First-principles data

| formula | symmetry | theory | density [g/cm³] | energy above competing phases [meV/atom] | cohesive energy [eV/atom] | lab value |
|---|---|---|---|---|---|---|
| Na<sub>2</sub>O<sub>2</sub> | P-6m2 | r2SCAN+rVV10 | 2.67 | 24 | 3.20 | Na2O2 (P-62m): density = 2.55 g/cm³ (293 K) |